Computed values

Crystal; Symmetry; Functional; Formation enthalpy [eV/atom]
intermetallic Fe2Co3Ni3; Pmmm; PET-OMat-S (machine-learned potential); -0.05
MgZnSi2P3N; P1; DFT-PBE; -0.45